Calculated properties

At the r2SCAN+rVV10 level, Al2O2BrCl in Amm2 shows a V/N of 16.3 Å3/atom. At the r2SCAN level, CsAgBr₃ in I4/mmm, no. 139 shows a formation energy from the elements of -1.10 eV/atom. At the PBEsol+DMFT at 600 K with no U on the anions level, MnSi(BO₃)₂ in R3̄, no. 148 (double counting: following, kelvin: 600) shows a magnetic-ion PDOS normalized to the total DOS at the poorer DMFT gap edge (0 when the gap is absent or determined by a wide band) of 13 %. At the derived from G₀W₀@HSE06 level, KTlH₂S₂ in I4/m, no. 87 shows a G0W0 correction to the HSE06 band gap of 1.05 eV. According to r2SCAN+U, CsCoCl₄ in I4₁/a, no. 88 has a net spin moment of 0.00 μB per atom. At the PBE level, UHS in P63/mmc shows a crystallographic density D_x of 10.24 g/cm3, an energy above the lowest-energy combination of other phases of -99 meV per atom, a cohesive energy E_c of 4.91 eV/atom and a total density of states (TDOS) at E_F of 0.53 per eV per atom. According to r2SCAN, Sr2LuNbO6 in Fm-3m has a V/N of 14.1 Å3/atom. According to r2SCAN, TaRu₃ in Fm3̄m, no. 225 has a shear modulus of 88 GPa and a Young's modulus E of 235 GPa. According to PBEsol, Ca3AsN in Pm-3m has a calculated smallest direct gap of 0.63 eV. At the HSE06 level, Cu₂MgTiO₄ in C2/c, no. 15 shows a calculated smallest direct gap of 2.80 eV. At the HSE06 level, Rb2LiInI6 in I4 shows a calculated bandgap energy of 2.20 eV. At the r2SCAN+U level, Sr₆Mn₃O₁₁ in Immm, no. 71 shows a formation energy from the elements of -2.77 eV/atom. According to a study of an altermagnet's splitting in HSE06 (with r2SCAN+rVV10's k-mesh correction), Cs2CoMn2Te4 in P4222 (remark: from a coarse k-mesh) has an average altermagnetic spin splitting (HSE06) of 0.026 eV. At the PBEsol+DMFT at 600 K with a fixed double counting, paramagnetic level, Ti₂Co₄CdSn in R3̄m, no. 166 (double counting: fixed, kelvin: 600) shows a paramagnetic DMFT band gap of 0.0 eV, a DMFT mass enhancement 1/Z of 1.8, a linear specific-heat coefficient γ (DMFT, per f.u.) of 51.6 mJ/(mol K²), a maximum persistent local magnetic moment along one axis in the paramagnetic state (DMFT) of 0.5 Bohr magnetons and a max. local √⟨m_z²⟩ (DMFT) of 1.61 Bohr magnetons. At the r2SCAN level, C49 TiSi₂ shows a crystallographic density D_x of 4.07 g/cm3, an energy above the lowest-energy combination of other phases of -14 meV per atom and a total density of states (TDOS) at E_F of 0.24 per eV per atom. In experiments on it, the density is 3.9 g/cm³ (C49). At the r2SCAN+D4 level, P8S19 in R3 shows an energy above the lowest-energy combination of other phases of 173 meV per atom. At the PBEsol level, KMnO₂ in Pmn2₁, no. 31 shows a formation energy from the elements of -1.66 eV/atom. At the PBE level, BaEuCd₂ in Fm3̄m, no. 225 shows a formation energy from the elements of -0.33 eV/atom. At the r2SCAN+rVV10 level, Cu₇Al₇Cr₆Se₂₀ in C2, no. 5 shows a largest site-resolved magnetic moment of 3.57 Bohr magnetons, a volume magnetization μ_0M of 0.32 T, an abs((N_↑ − N_↓)/(N_↑ + N_↓)) at E_F of 100 % and a min(E_non-FM) − E_FM of 22 meV per magnetic atom. At the r2SCAN+U level, NaMoO₂ in R3̄m, no. 166 shows a Debye average elastic wave velocity (v_m) of 3.65 km s⁻¹, a max. P-wave velocity V_P over all directions of 6.24 km s⁻¹, a minimum acoustic velocity v_min over all propagation directions of 2.93 km s⁻¹, a characteristic acoustic impedance of the polycrystalline material of 31.4 MRayl and a κ_min (Cahill, 300 K) of 1.14 W/m-K. According to PBE, Na₄OBr₂ in I4/mmm, no. 139 has a crystallographic density D_x of 2.84 g/cm3, an energy above the lowest-energy combination of other phases of 0 meV per atom and a cohesive energy E_c of 2.90 eV/atom. At the r2SCAN level, Sr2CuH6 in P-3m1 shows a formation energy from the elements of -0.35 eV/atom. At the r2SCAN+rVV10 level, Tl₂PdSe₂ in Pbam, no. 55 shows a V/N of 25.4 Å3/atom. At the DD-r2SCANH with spin-orbit coupling level, TlHgF3 in Pm-3m shows a bandgap difference (lowest direct − fundamental, DD-r2SCANH) of 1.23 eV. According to r2SCAN, BaAc2Th2O8 in R-3m has a formation energy from the elements of -3.73 eV/atom. According to r2SCAN+rVV10, HfTi₂N₃Cl₃ in Aea2, no. 41 (ISPIN = 1) has a V/N of 18.6 Å3/atom. At the r2SCAN+D4 level, Si₂H₆S in P4₂nm, no. 102 shows a crystallographic density D_x of 1.12 g/cm3 and an energy above the lowest-energy combination of other phases of 13 meV per atom. According to r2SCAN, Na₃LiO₂ in Ibam, no. 72 has a net spin moment of 0.00 μB per atom. At the HSE06 level, AgSe5 in C2 shows a calculated bandgap energy of 1.43 eV. According to r2SCAN+U+rVV10, MgMnWBr₇ in P2/c, no. 13 has a formation energy from the elements of -1.12 eV/atom. According to r2SCAN+U, TlSr₂MnO₅ in P4/mmm, no. 123 has a largest site-resolved magnetic moment of 3.13 Bohr magnetons, a volume magnetization μ_0M of 0.00 T and a min(E_non-FM) − E_FM of -95 meV per magnetic atom. According to PBE, ZrOsSi in Pnma, no. 62 has a compression modulus of 205 GPa.